First-principles data

crystal  space group  case  method  result
Cd2SeSO8  Amm2  -  SevenNet-0 (machine-learned potential)  polycrystalline shear modulus in the Voigt-Reuss-Hill approximation 20.52 GPa; E_VRH 54.11 GPa
MnIn2TiO6 (manganese indium titanium oxide)  P-6m2  -3% uniaxial strain along [11-20]  DFT (LDA)  highest spin moment of any atom 3.130 Bohr magnetons; E_strain 6.698 meV/atom; longitudinal stress in uniaxial tension (+) or compression (−) -5.799 GPa